First-principles data

C-type Y2O3, pair made of a F-on-O substitution and a Hf-on-Y substitution, charge -1, spin 1/2, on the Y site with 6 O at a mean 2.28 Å, about C1 symmetry, nucleus: Y with 6 O at 2.23 to 2.36 Å, 3.76 Å from the atom with the most spin; DD-PBE0 on HSE06 geometries (remark: hardly checked against measurements for such a metal; the orbital term is left out, and may be large; the isotropic part lacks core polarization); isotropic ⁸⁹Y hyperfine coupling a: -17.9 MHz; axial ⁸⁹Y hyperfine coupling b (A∥ = a + 2b): -2.53 MHz